Computed values

We ran a mean-field microkinetic model on r²SCAN+rVV10//rev-vdW-DF2 (worse than guessing on published processes) on thermal ABC-type ALD of CoSi2 (A = Co2(CO)8, B = Si2Cl6, C = H2) on Si-terminated CoSi2(111) (doses: 10 Pa for 2 s then 100 Pa for 10 s then 100 Pa for 10 s, with 5 s purges) (remark: this model missed its lab check; growth from the precursor alone may be false; the model has no sink for the precursor's carbon, so any that stays limits growth; no growth of CoSi2, with solid SiO2 favoured; that may be false, as this functional puts deposition too far uphill) and found that its net areal density of Co atoms added per cycle at 200 °C is 0.00 atoms/nm² and its net areal density of Si atoms added per cycle at 200 °C is 0.00 atoms/nm².